Simulation summary

Crystal; Symmetry; System; Method; Remark; Result
sodium lanthanum zirconium oxide (NaLaZr2O6); Amm2; -; DFT (PBE); doubtful; average electron effective mass 0.80 m_0
Mg2SnGeN4; Pc; ε_biax = +1% in the (001) plane; HSE06@PBE; -; computed energy band gap 2.95 eV
rhombohedral cadmium metastannate; -; -; PBE+rVV10L; doubtful: it includes the strain energy of another functional's geometry; formation energy from the elements -1.53 eV atom⁻¹
strontium zirconium lead oxide (Sr2ZrPbO6); Pmm2; -; DFT (PBE); -; directional harmonic mean hole mass ⟨1/m_h*⟩⁻¹ 1.881 m_0
AlGa3N2P2; P3m1; ε_biax = +0.8% in the (0001) plane; DFT-LDA; -; DOS(E_F) 0.107 states/eV per atom
α-cesium tin triiodide; Pm-3m; ε_[111] = +1.2%, uniaxial; WC; -; computed direct band gap 0.158 eV
BeGeBi2; P3m1; -; PET-OMAD-S (machine-learned potential); -; formation energy from the elements 0.28 eV atom⁻¹
cobalt nickel silicide (CoNiSi4); C2/m; ε_biax = -3% in the (010) plane; PET-OMAD-S (machine-learned potential); -; V/N 12.2 Å³/atom